DFT results

- Sr$_5$Al$_6$ (P-6m2), neutral Sr monovacancy (16-fold site), 33-atom cell: DFT-PBEsol N(E) within ~0.4 eV of E$_F$ 0.660 states/eV per atom
- MgFeCr4O8 (Imm2), neutral Fe-on-Cr antisite (site 2 of 2), 28-atom cell: DFT-HSE06 N(E) within ~0.4 eV of E$_F$ 0.006 states/eV per atom, total spin magnetic moment of the cell 6 μ_B, maximum local spin moment 4.133 μ_B
- Ti$_3$AgCu$_4$ (Pmm2), In incorporated on the Ag sublattice, 1 in 4: SG4 N(E) within ~0.4 eV of E$_F$ 0.835 states/eV per atom
- Ag$_2$Ga$_2$Se$_3$Te (C2), Sn incorporated on the Ga sublattice, 1 in 8: DFT-PBEsol substitution energy E$_{sub}$ 1.1 eV